First-principles data

formula & symmetry & case & method & mean electron mass by G0W0 [mₑ] \\
\hline
Na$_{6}$LiSc$_{14}$As$_{7}$S$_{14}$ & #148 & start: r²SCAN, carriers: electrons & G0W0 from r²SCAN, with spin-orbit coupling where it matters, averaged at 300 K, over all directions & 0.52 \\